According to HISS, an O dangling bond (backed by one Si) with added H near the interface of amorphous SiO2 on monolayer MoS2 (2.4 Å into the amorphous SiO2 from interface 2) (remark: one site in one model; shallow levels aren't counted; a lower structure may be missing) has a charge state of lowest formation energy for EF from Ev to Ec of monolayer MoS2 of 0.00 e.